Within r2SCAN, the (211) surface of CeSn3O8 (P2/c) is found to have a valence band maximum below the vacuum level of 7.17 eV. The (100) surface of InN (P42/mnm) was studied in r²SCAN+rVV10, where its valence band maximum below the vacuum level equals 5.29 eV.